First-principles data

[DFT (r2SCAN)] GaAs (space group F-43m) doped with 3.4×10²⁰ cm⁻³ Al occupying 1.56% of the Ga sublattice, host at its undoped r2SCAN lattice constants, with an ordered array of neutral impurities (remark: not checked against measurements): computed bandgap shift caused solely by the dopants' lattice strain = 0.000 eV